r²SCAN run on Na4TaSb3O12 (P-1) finished: energy of mixing from NaTaO3 and NaSbO3 in the Pnma structure = -7.155 meV/atom